rVV10 run on TiHfSe3Te (#11), point defect Bi(Ti), substitution level 1/4 (remark: doubtful: the average over energy may be far from the value at the Fermi level itself, and can even change the other way) finished: electronic density of states near the Fermi level (within about 0.4 eV) = 0.332 states/eV per atom
DFT-r2SCAN run on Ag3LiI4 (#121), point defect I(i)⁰, calculated in a cell of 32 atoms finished: calculated maximum gap around the Fermi energy = 1.702 eV, calculated energy of the lowest unoccupied state relative to the highest occupied state = 0.000 eV